cubic CaAuSb [#216]; r2SCAN+rVV10; shear modulus G 33 GPa; Young's modulus E 85 GPa
rhombohedral CoMoF6 [#148]; r2SCAN+U+rVV10; shear modulus G 21 GPa; Young's modulus E 53 GPa
orthorhombic AgSbSe [#61]; r2SCAN+rVV10; shear modulus G 14 GPa; Young's modulus E 38 GPa
Ca2FeRh4B4 [Fmmm]; DFT-PBEsol; shear modulus G 93 GPa; Young's modulus E 235 GPa
triclinic Mg2BeSiBPN6 [#1]; DFT-r2SCAN; shear modulus G 145 GPa; Young's modulus E 358 GPa
cubic PdTl [#198]; DFT-r2SCAN; shear modulus G 18.1 GPa; Young's modulus E 50.8 GPa
Y2Mn2Cm2O5Te2F2 [C2]; DFT-r2SCAN; shear modulus G 34 GPa; Young's modulus E 89 GPa
monoclinic Be2Al6O11 [#4]; DFT-r2SCAN; shear modulus G 153 GPa; Young's modulus E 377 GPa
orthorhombic CuPdO2 [#53]; r2SCAN+U+rVV10; shear modulus G 40 GPa; Young's modulus E 111 GPa
rhombohedral chromium(III) fluoride [#167]; r2SCAN+U; shear modulus G 16 GPa; Young's modulus E 41 GPa
YH2IO6 [P21/c]; r2SCAN+rVV10; shear modulus G 55 GPa; Young's modulus E 126 GPa
SnAs2Te4 [R-3m]; r2SCAN+rVV10; shear modulus G 25 GPa; Young's modulus E 60 GPa